Ga3AlP3N in R3m; PET-OMat-S (machine-learned potential); elastic stiffness constant C44: 44.80 GPa; polycrystalline Poisson's ratio ν (Hill average): 0.262; Vickers hardness (empirical model): 7.477 GPa; longitudinal wave speed c_L in a polycrystal: 6.257 km s⁻¹; transverse sound velocity v_t of the polycrystalline aggregate: 3.555 km s⁻¹; Debye temperature from elastic constants: 447.5 K
Hf4ZnGa in I422; PET-MAD-S 1.6 (machine-learned potential); elastic stiffness constant C44: 81.83 GPa; polycrystalline Poisson's ratio ν (Hill average): 0.267; longitudinal wave speed c_L in a polycrystal: 3.883 km s⁻¹; transverse sound velocity v_t of the polycrystalline aggregate: 2.191 km s⁻¹; Debye temperature from elastic constants: 269.9 K
In6P3AsSb2 in P3m1; SG4; elastic stiffness constant C44: 21.03 GPa; polycrystalline Poisson's ratio ν (Hill average): 0.312; Vickers hardness (empirical model): 3.554 GPa; longitudinal wave speed c_L in a polycrystal: 4.027 km s⁻¹; transverse sound velocity v_t of the polycrystalline aggregate: 2.105 km s⁻¹; Debye temperature from elastic constants: 229.1 K
ZrN in P63/mmc; PET-OMAD-S (machine-learned potential); elastic stiffness constant C44: 138.3 GPa; polycrystalline Poisson's ratio ν (Hill average): 0.236; longitudinal wave speed c_L in a polycrystal: 7.488 km s⁻¹; transverse sound velocity v_t of the polycrystalline aggregate: 4.401 km s⁻¹; Debye temperature from elastic constants: 639.2 K [measured: ZrN (B1, Fm-3m): Debye temperature = 515 K (calorimetric, computed per mole of metal atoms only, low-temperature specific heat); ZrN (Fm-3m): Poisson's ratio = 0.25]
LiIrTe2 in P-3m1; SevenNet-l3i5 (machine-learned potential); elastic stiffness constant C44: 28.08 GPa; polycrystalline Poisson's ratio ν (Hill average): 0.270; longitudinal wave speed c_L in a polycrystal: 2.796 km s⁻¹; transverse sound velocity v_t of the polycrystalline aggregate: 1.571 km s⁻¹; Debye temperature from elastic constants: 186.3 K
Mg6CuZn in I4/mmm; PET-OMat-S (machine-learned potential); elastic stiffness constant C44: 33.96 GPa; polycrystalline Poisson's ratio ν (Hill average): 0.280; longitudinal wave speed c_L in a polycrystal: 4.910 km s⁻¹; transverse sound velocity v_t of the polycrystalline aggregate: 2.716 km s⁻¹; Debye temperature from elastic constants: 333.7 K
NaLiMgTe2 in P3m1; PET-MAD-S 1.6 (machine-learned potential); elastic stiffness constant C44: 11.10 GPa; polycrystalline Poisson's ratio ν (Hill average): 0.254; longitudinal wave speed c_L in a polycrystal: 3.372 km s⁻¹; transverse sound velocity v_t of the polycrystalline aggregate: 1.937 km s⁻¹; Debye temperature from elastic constants: 210.9 K
NbPtTl in F-43m; PBEsol; elastic stiffness constant C44: 60.23 GPa; polycrystalline Poisson's ratio ν (Hill average): 0.350; longitudinal wave speed c_L in a polycrystal: 4.194 km s⁻¹; transverse sound velocity v_t of the polycrystalline aggregate: 2.017 km s⁻¹; Debye temperature from elastic constants: 247.4 K
CsVCl6 in R-3; PET-OMAD-S (machine-learned potential); elastic stiffness constant C44: 4.42 GPa; polycrystalline Poisson's ratio ν (Hill average): 0.277; longitudinal wave speed c_L in a polycrystal: 2.391 km s⁻¹; transverse sound velocity v_t of the polycrystalline aggregate: 1.327 km s⁻¹; Debye temperature from elastic constants: 147.7 K
Pb4SnTe5 in I4/mmm; GFN1-xTB (tight binding); elastic stiffness constant C44: 15.05 GPa; polycrystalline Poisson's ratio ν (Hill average): 0.279; longitudinal wave speed c_L in a polycrystal: 4.265 km s⁻¹; transverse sound velocity v_t of the polycrystalline aggregate: 2.360 km s⁻¹; Debye temperature from elastic constants: 254.3 K
La2SH4 in R-3m; PET-OMat-S+D3(BJ) (machine-learned potential); elastic stiffness constant C44: 31.91 GPa; polycrystalline Poisson's ratio ν (Hill average): 0.252; longitudinal wave speed c_L in a polycrystal: 5.053 km s⁻¹; transverse sound velocity v_t of the polycrystalline aggregate: 2.909 km s⁻¹; Debye temperature from elastic constants: 397.6 K
Zr2Ti2PbSn in I4mm; MACE-MPA-0 (machine-learned potential); elastic stiffness constant C44: 55.42 GPa; polycrystalline Poisson's ratio ν (Hill average): 0.301
Cd3HgS2Se2 in R3m; PBEsol; elastic stiffness constant C44: 13.67 GPa; polycrystalline Poisson's ratio ν (Hill average): 0.370; longitudinal wave speed c_L in a polycrystal: 3.602 km s⁻¹; transverse sound velocity v_t of the polycrystalline aggregate: 1.635 km s⁻¹; Debye temperature from elastic constants: 183.9 K
SrLa2O2F4 in I4/mmm; SevenNet-0+D3(BJ) (machine-learned potential) (remark: doubtful: the cell is unstable against strain in DFT); elastic stiffness constant C44: 40.27 GPa; polycrystalline Poisson's ratio ν (Hill average): 0.327; longitudinal wave speed c_L in a polycrystal: 4.963 km s⁻¹; transverse sound velocity v_t of the polycrystalline aggregate: 2.516 km s⁻¹; Debye temperature from elastic constants: 341.2 K
Hf2TiNbGe2 in P-4m2; PET-OMat-S (machine-learned potential); elastic stiffness constant C44: 78.20 GPa; polycrystalline Poisson's ratio ν (Hill average): 0.314
In4AlAsSb4 in R3m; PET-MAD-S 1.6+D3(BJ) (machine-learned potential); elastic stiffness constant C44: 19.75 GPa; polycrystalline Poisson's ratio ν (Hill average): 0.301; Vickers hardness (empirical model): 3.323 GPa; longitudinal wave speed c_L in a polycrystal: 3.770 km s⁻¹; transverse sound velocity v_t of the polycrystalline aggregate: 2.010 km s⁻¹; Debye temperature from elastic constants: 210.7 K
Ca2HgO3 in R-3m; MACE-MPA-0 (machine-learned potential); elastic stiffness constant C44: 6.71 GPa; polycrystalline Poisson's ratio ν (Hill average): 0.368
KLuO2 in P63/mmc; SevenNet-0 (machine-learned potential); elastic stiffness constant C44: 30.63 GPa; polycrystalline Poisson's ratio ν (Hill average): 0.268; longitudinal wave speed c_L in a polycrystal: 4.867 km s⁻¹; transverse sound velocity v_t of the polycrystalline aggregate: 2.740 km s⁻¹; Debye temperature from elastic constants: 364.3 K
TaRu2Si in P4/mmm; PET-MAD-S 1.6 (machine-learned potential); elastic stiffness constant C44: 81.79 GPa; polycrystalline Poisson's ratio ν (Hill average): 0.317; longitudinal wave speed c_L in a polycrystal: 5.297 km s⁻¹; transverse sound velocity v_t of the polycrystalline aggregate: 2.741 km s⁻¹; Debye temperature from elastic constants: 379.1 K
InGa2P2As in I-4m2; GFN1-xTB (tight binding); elastic stiffness constant C44: 42.77 GPa; polycrystalline Poisson's ratio ν (Hill average): 0.294; Vickers hardness (empirical model): 5.008 GPa; longitudinal wave speed c_L in a polycrystal: 4.987 km s⁻¹; transverse sound velocity v_t of the polycrystalline aggregate: 2.691 km s⁻¹; Debye temperature from elastic constants: 311.6 K
YNiLiSi2 in I-4m2; MACE-MPA-0 (machine-learned potential); elastic stiffness constant C44: 80.20 GPa; polycrystalline Poisson's ratio ν (Hill average): 0.228; longitudinal wave speed c_L in a polycrystal: 6.519 km s⁻¹; transverse sound velocity v_t of the polycrystalline aggregate: 3.871 km s⁻¹; Debye temperature from elastic constants: 506.6 K
CaLaCuGa in F-43m; HSE06; elastic stiffness constant C44: 33.70 GPa; polycrystalline Poisson's ratio ν (Hill average): 0.267; longitudinal wave speed c_L in a polycrystal: 4.003 km s⁻¹; transverse sound velocity v_t of the polycrystalline aggregate: 2.256 km s⁻¹; Debye temperature from elastic constants: 255.1 K
TaWMoP3 in R3; PET-OMat-S (machine-learned potential); elastic stiffness constant C44: 179.4 GPa; polycrystalline Poisson's ratio ν (Hill average): 0.240; longitudinal wave speed c_L in a polycrystal: 6.103 km s⁻¹; transverse sound velocity v_t of the polycrystalline aggregate: 3.568 km s⁻¹; Debye temperature from elastic constants: 477.5 K
CaAg2InS4 in I-42m; PET-MAD-S 1.6 (machine-learned potential); elastic stiffness constant C44: 7.94 GPa; polycrystalline Poisson's ratio ν (Hill average): 0.368